- ordered CuGa$_{0.5}$Al$_{0.5}$O$_2$ [No. 164], +1% strain applied along the [11$\bar{2}$0] axis: DFT (PBEsol) energy relative to the unstrained structure 0.674 meV per atom, uniaxial stress (+ tensile, − compressive) 2.264 GPa
- ordered LiTa$_{0.5}$Nb$_{0.5}$O$_3$ [No. 148], +1.5% strain applied along the [1$\bar{1}$00] axis: HSE06@PBE computed direct band gap 4.795 eV